DFT results

crystal, space group, system, theory, computed band gap E_g [eV], experiment
Ca3RhCu(100) slab, "Pmmn, #59", 12.6 Å film, DFT-PBEsol, 0.00, -
WMoSe2Te2, "Cm, #8", "freestanding sheet, 2 layers", GW (G0W0@r²SCAN), 1.65, -
BaPbAl4S8, "P422, #89", -, revTPSS, 3.27, -
ZrGeO4 (zirconium germanate), "I4_1/amd, #141", "(110) face, 9.5 Å film", DFT-r2SCAN, 4.29, -
Mo2SSeTe2, "Cm, #8", "freestanding sheet, 2 layers", DFT (LDA), 1.05, -
Ba3MnSb2O6(10-10) slab, "P-3m1, #164", 10.0 Å film, DFT-HSE06, 1.44, -
SrNi2Ge2(101) slab, "I4/mmm, #139", 11.5 Å film, HISS, 0.00, "bulk SrNi2Ge2 (ThCr2Si2 type, I4/mmm): band gap 0 eV (a metal, no gap)"
Sc3Zr, -, "(0001) film, about 8 Å thick, with Lu for the outermost Sc", HSE12s, 0.00, -